Computed values

At the PBE level, the RbLuSe2 (11-20) surface [R-3m] (thickness t = 8.3 Å) shows a mean distance to the nearest neighbour of 2.900 Å, a distance between the film's outermost nuclei of 7.030 Å and a shortest distance between two atoms of 2.661 Å.
At the LDA level, the ordered Ga0.25Al0.75As (010) surface [Cm] (thickness t = 6.0 Å) shows a mean distance to the nearest neighbour of 2.418 Å, a distance between the film's outermost nuclei of 4.412 Å and a shortest distance between two atoms of 2.386 Å.
According to PBEsol, the PdNiSi2 (001) surface [P21] (thickness t = 13.9 Å) has a mean distance to the nearest neighbour of 2.394 Å, a distance between the film's outermost nuclei of 12.16 Å and a shortest distance between two atoms of 2.344 Å.
At the PBEsol level, the SrSi2 (11-20) surface [R-3m] (thickness t = 7.8 Å) shows a mean distance to the nearest neighbour of 2.565 Å, a distance between the film's outermost nuclei of 6.171 Å and a shortest distance between two atoms of 2.305 Å.
According to PBEsol, the HgCd2S2Se (11-20) surface [P3m1] (thickness t = 8.4 Å) has a mean distance to the nearest neighbour of 2.499 Å, a distance between the film's outermost nuclei of 7.113 Å and a shortest distance between two atoms of 2.452 Å.
At the PBE level, the ordered Sc0.75In0.25N (010) surface [C2/m] (thickness t = 4.9 Å) shows a mean distance to the nearest neighbour of 2.193 Å, a distance between the film's outermost nuclei of 3.407 Å and a shortest distance between two atoms of 2.095 Å.
At the PBEsol level, the orthorhombic WP2 (010) surface (thickness t = 5.6 Å) shows a mean distance to the nearest neighbour of 2.299 Å, a distance between the film's outermost nuclei of 4.581 Å and a shortest distance between two atoms of 2.219 Å.
At the PBEsol level, a film, in (100) orientation, of AgCuIn4 (thickness ~10 Å, Pd replacing the outermost In atoms) shows a mean distance to the nearest neighbour of 2.587 Å, a height between the outermost atoms of 7.150 Å and a distance from a replaced site to the nearest atom of the rest of the film of 2.509 Å.